Computed values

We ran GFN1-xTB (tight binding) on gallium aluminum arsenide (GaAl4As5) (I-4, no. 82) and found that its bulk modulus B is 65 GPa.